First-principles data

At the GGA-PBEsol level, the (11-20) surface of C40 VSi2 in P6422 (7.6 Å film) shows a workfunction of 4.43 eV. When VSi2 (P6222) is measured, the work function is 3.2 eV (298 K).
According to DFT-LDA, neutral interstitial carbon in CY5 in R-3m (cell size N_atoms = 24) has a density of states within about 0.4 eV of the Fermi energy of 1.195 states/eV per atom.
According to GGA-PBEsol, Ag4Ba2GeSn3 in Amm2 has a bulk modulus B of 61 GPa.
According to HSE06 hybrid DFT, a neutral platinum vacancy (site 1 of 3) in Ge4NiPt5 in Amm2 (cell size N_atoms = 30) has a density of states within about 0.4 eV of the Fermi energy of 0.302 states/eV per atom.
According to HSE06 hybrid DFT, a neutral indium vacancy in AlIn2La6 in P31m (27-site supercell, all Δμ = 0 relative to the elemental phases) (remark: doubtful: it includes the strain energy of another functional's geometry) has a ΔEf of 1.53 eV.
According to GGA-PBEsol, AlGa3S4Se4Zn2 in P222 has a theoretical density of 4.425 g/cc, an average nearest-neighbor distance of 2.350 angstrom, an a-axis length of 5.288 angstrom, a cell length b of 5.301 angstrom, a lattice parameter c of 10.86 angstrom and a Ga–neighbour distance averaged over the 4 closest atoms of 2.377 angstrom.
At the GGA-PBEsol level, the (001) surface plane of Ga2PtZr in Pnma (14.8 Å slab) shows a calculated band gap of 0.00 eV.
According to MACE-MPA-0 (machine-learned potential), the (11-20) surface plane of BInSb2 in P3m1 (8.1 Å slab) has a surface energy per unit area of 0.16 J/m2.